Formula & Space group & System & Method & Remark & Substitution energy E_sub [eV] \\
\hline
L12 CrPt3 & Pm-3m & Ag substituting for Cr, 1 in 8 & r2SCAN+rVV10 & doubtful & 1.29 \\
layered lithium niobite & - & Ru(Nb) center, 1 in 8 & AM05 & doubtful: it includes the strain energy of another functional's geometry & 5.22 \\
Te4O9 & R-3, rhombohedral & Nb(Te) center (6-fold site), 1 in 8 & DFT (PBEsol) & doubtful: it includes the strain energy of another functional's geometry & -5.61 \\
Sr2Pt6BSb & R-3m, rhombohedral & C(B) center, 1 in 4 & DFT (PBEsol) & - & 1.80 \\
ditantalum silicide (Ta2Si) & I4/mcm, tetragonal & Pd(Si) center, 1 in 8 & DFT (PBEsol) & - & 1.29 \\
Pb7S2Se5 & C2/m & Bi substituting for S, 1 in 6 & rev-vdW-DF2 & - & 2.56 \\
Sc3Pd4Ag & R-3m & Co substituting for Pd (next to 3 Ag, 6 Pd and 5 Sc), 1 in 16 & r2SCAN meta-GGA & - & 1.79 \\
AgTaF6 & P42/mcm & Cl substituting for F (site 1 of 2), 1 in 24 & DFT (PBEsol) & - & 2.10 \\
Sc5Al3N8 & P2/m, monoclinic & O(N) center (site 2 of 4), 1 in 16 & SOGGA & doubtful: it includes the strain energy of another functional's geometry & -2.76 \\
Cd4SSe2Te & I-42m, tetragonal & I(Se) center, 1 in 8 & HSE06 hybrid DFT & doubtful: it includes the strain energy of another functional's geometry & 1.35 \\
Ti8C3N4 & C2/m & B substituting for C (site 2 of 2), 1 in 6 & MS0 & doubtful: it includes the strain energy of another functional's geometry & 0.86 \\
Ba2Au6ZnGa & R-3m, rhombohedral & Si(Ga) center, 1 in 4 & HSE06 hybrid DFT & doubtful: it includes the strain energy of another functional's geometry & 0.15 \\